Calculated properties

compound & system & theory & remark & ε(-1/-2) − E_VBM (monoclinic HfO2) [eV] \\
\hline
V_O near the interface of m-HfO2 (001) over amorphous SiO2 & depth 1.5 Å into m-HfO2 measured from interface 1, 3 Hf neighbours & HISS & one site in one model; one charge is only metastable; the same calculation in HSE06 missed its lab check & 6.81 \\